Computed values

Within rev-vdW-DF2//r²SCAN+rVV10, the reaction O-H* + O-AlMeCl* → (O)2AlCl* + CH4 (later ligand exchange; following O-H* + AlMe2Cl → O-AlMeCl* + CH4; the grafted Al is bonded to one O and one OH of the surface) on non-crystalline SiO2 with 4.1 surface OH per nm² (surface supercell of 1.45 nm²) (remark: r2SCAN+rVV10 missed its lab check on barriers; one patch of a glass that a learned potential made) is found to have an activation energy barrier (E_a) of 1.29 eV and an E_b,rev referenced to the adsorbed products of 1.46 eV.
The etch step H2O2(g) → H2O (near the surface, with no covalent bond to it) + O (on its neighbour Si and a further Si), with the surface's Si-Si parted (the first reaction of H2O2 near the Si-Si back bond of (*Si)2(*SiH)SiH) on mono-H-terminated Si(100)-(2×1) (one H bonded to each dimer atom) (cell area 1.18 nm²) was studied in HSE06-D3(BJ)//r²SCAN+rVV10 (remark: r2SCAN+rVV10 missed its lab check on barriers; another bond may react more easily), where its activation energy E_a, referenced to the adsorbed state equals 1.13 eV, its energy of the TS referenced to the separated reactants equals 0.87 eV, its E_b,rev equals 5.67 eV and its max_(i<j) (E_j − E_i) along the reaction path equals 1.13 eV.